Calculated properties

crystal, space group, method, remark, "energy of mixing ΔE_mix (reference states: MgZnO2 and CdZnO2, both in space group P-4m2) [meV atom⁻¹]"
Zn3CdMg2O6, C2, PBE+D4, doubtful: it includes the strain energy of another functional's geometry, 3.312
Zn3Cd2MgO6, C2, r²SCAN+D3(BJ)-ATM, doubtful: it includes the strain energy of another functional's geometry, 5.163